Computed values

compound  system  method  remark  energy of molecular adsorption, with negative values meaning bound [eV]
clean (100)-oriented TiN surface  tricarbonyl(trimethylenemethane)ruthenium adsorbed on a full inhibitor layer of butyltrihydroxysilane (bound by Si(nBu)(OH)3 → SiC4H11O3* + ½ H2; 5.6 per nm²), less one molecule per cell,, supercell area of 1.78 nm²  optB88-vdW//r2SCAN+rVV10  not checked against measurements  -0.85
bare tungsten(110)  MoCl5 adsorbed on a full inhibitor layer of acetylacetone (enol) (bound by Hacac → C5H7O2* + ½ H2; 2.7 per nm²), less one molecule per cell,, supercell area of 1.48 nm²  rev-vdW-DF2//r2SCAN+rVV10  not checked against measurements  -6.14
bare C54-TiSi2(001)  dicarbonyl(cyclopentadienyl)(ethyl)ruthenium adsorbed, 1.57 nm² cell  optB88-vdW//r2SCAN+rVV10  not checked against measurements; includes a rearrangement of the surface; the adsorbed molecule has a nearly broken bond; the slab has a lower form  -2.45
amorphous Al2O3 with 7.2 OH/nm²  tricarbonyl(cycloheptatriene)molybdenum adsorbed on a full inhibitor layer of ethanol (bound by EtOH + OH* → C2H5O* + H2O; 5.4 per nm²), supercell area of 1.11 nm²  HSE06-D3(BJ)//r2SCAN+rVV10  not checked against measurements; one patch of a glass that a learned potential made; the slab has a lower form  -0.66